Computed values

- hexagonal SrAs<sub>2</sub>O<sub>6</sub> (P6<sub>3</sub>/mcm): DFT (r2SCAN) bulk modulus 125 GPa
- cubic MgO<sub>2</sub> (Pa-3): r2SCAN+rVV10 bulk modulus 146 GPa